otherwise H-terminated Si(001)-2×1, band of the bend of SiH bonded to Cl and two Si (the higher in wavenumber of 2 such; one mode per cell) at the reacting site before the step Cl* + H* → HCl(g) (with both atoms from the first of two neighbouring top atoms that aren't dimerised (SiH-Cl and GeH-H); each site atom also has an outer H), computational cell 2.4 nm² in area by r2SCAN+rVV10 -> harmonic frequency 772 cm⁻¹, harmonic band position after H → D exchange 563 cm⁻¹
amorphous SiO2 with 4.1 OH per nm², loss peak (mostly the O-H stretch of OH bonded to Si; the higher in wavenumber of 2 such) in the infrared difference spectrum (after less before, reacting groups only, field normal to the surface, 20 cm-1 line width) of the step O-H* + SiHCl3 → O-SiHCl2* + HCl, 1.5 nm² cell by r2SCAN+rVV10 (remark: such values missed their lab check in r2SCAN+rVV10; one small patch, and a learned potential made the glass; the product may have lower forms) -> harmonic frequency 3861 cm⁻¹
bare β-Si3N4(0001), band of the C-H stretch of CH2 bonded to C and N (the 2nd highest in wavenumber of 3 such; 3 modes per cell) at the reacting site after the step Hf(NEtMe)4 → Hf(NEtMe)3* + NEtMe*, 1.5 nm² cell by r2SCAN+rVV10 (remark: such values missed their lab check in r2SCAN+rVV10; the product may have lower forms) -> intensity-weighted average harmonic wavenumber 3013 cm⁻¹, anharmonicity-corrected wavenumber (Morse model) 2880 cm⁻¹, harmonic band position after H → D exchange 2203 cm⁻¹
amorphous HfO<sub>2</sub> slab bearing 6.7 OH per square nanometer of surface, band of the O-H stretch of hydrogen-bonded OH bonded to Hf (one mode per cell), computational cell 1.2 nm² in area by rev-vdW-DF2 (remark: such values missed their lab check in r2SCAN+rVV10; one small patch, and a learned potential made the glass) -> harmonic frequency 3516 cm⁻¹